Simulation summary

r2SCAN+rVV10 run on tetragonal RbTaN₂Br₆ in I4̄m2 finished: calculated minimum direct band gap = 2.15 eV